First-principles data

SrZnO2 (I-4m2) by DFT-HSE06 -> HSE06 Fermi surface complexity factor for electrons 1, HSE06 electron effective mass along the lightest direction 0.35 m0, me* (HSE06, heaviest direction) 0.36 m0, minimum same-k energy spacing from the lowest conduction band to the next near the conduction band minimum in HSE06 0.67 eV, assured HSE06 conduction-band complexity factor 1, assured HSE06 electron DOS effective mass 0.35 m0
TiGe2O6 (Cmmm), temperature: 300, grain: 20 by DFT-HSE06 -> κL along c at 300 K (HSE06, phonon BTE) 30.92 W/(m K)